r²SCAN gives Hf3Ag5 intermetallic (space group P4/mmm) a colour CIELAB (L*) of 86, a colour CIELAB (a*) of -5, a colour CIELAB (b*) of 5 and a colour CIELAB (C*) of 7.

r²SCAN gives La3RuPt2Sn3 intermetallic (space group P-62m) an electrons per atom (filled shells, La 5d) of 2.2, a band centre from the Fermi level (filled shells, La 5d) of -2.54 eV, an electrons per atom (filled shells, La 4f) of 0.2, a band centre from the Fermi level (filled shells, La 4f) of -1.82 eV, an electrons per atom (filled shells, Ru 4d) of 7.5 and a band centre from the Fermi level (filled shells, Ru 4d) of -1.65 eV.

r2SCAN+rVV10 shifted to the HSE06 gap predicts that C15H16N2O5S (space group P-1) has an onset of direct absorption at 1 per μm of 4.34 eV, a computed onset above band gap of 0.01 eV, an onset of direct absorption at 10 per μm of 4.41 eV, a direct absorption at 589 nm of 0.00 per μm and an efficiency of an ideal solar cell 0.5 μm thick by direct absorption of 0.0 %.

r²SCAN predicts that LiSrRu2O8 (lithium strontium ruthenium oxide) (space group C2/m) has a formation energy of -1.45 eV per atom.

r²SCAN gives La2Ni2Pd5In intermetallic (space group P4/mbm) a colour CIELAB (L*) of 78, a colour CIELAB (a*) of 2, a colour CIELAB (b*) of 2 and a colour CIELAB (C*) of 3.

r²SCAN gives Ba2TiO4 (space group P21/c) a field gradient Vzz (Ti) of 2.17 ×10²¹ V/m², a field gradient's asymmetry (Ti) of 0.37, a quadrupole coupling size (Ti) of 13.0 MHz and a highest NQR line (Ti) of 2.74 MHz.

r2SCAN+rVV10 gives Rb3Nd2TbS6 (rubidium neodymium terbium sulfide) (space group C2/m) (remark: 4f levels left out) a computed least direct gap of 2.84 eV.

r2SCAN+U predicts that BiMnO4 (space group Cmcm) has a net magnetic moment of 0.00 μB per atom.

r²SCAN predicts that Rh2CuZn8 intermetallic (space group Immm) has a reflectance (450 nm) of 51 %, a reflectance (550 nm) of 60 %, a reflectance (633 nm) of 65 % and a reflectance (650 nm) of 66 %.

HSE06 gives C16H15ClN2O6 (space group P-1) a computed least direct gap of 2.55 eV and a computed band gap with spin-orbit coupling of 2.42 eV.

HSE06 predicts that GaSCl (space group Pmn2_1) has a computed least direct gap of 4.40 eV and a computed band gap with spin-orbit coupling of 4.38 eV.

r²SCAN predicts that YSc2Al9 intermetallic (space group P4/mmm) has an elastic constant (C11) of 189 GPa, an elastic constant (C12) of 39.4 GPa, an elastic constant (C13) of 40.0 GPa, an elastic constant (C33) of 188 GPa, an elastic constant (C44) of 77.7 GPa and an elastic constant (C66) of 77.1 GPa.